compound, space group, case, theory, computed largest Eg near the Fermi energy [eV], computed highest occupied to lowest unoccupied eigenvalue gap [eV]
MgCd3SeTe3, "R3m, No. 160", "neutral Te vacancy (V_Te) (site 3 of 3), 32-atom host supercell", HSE06 hybrid DFT, 1.317, 1.317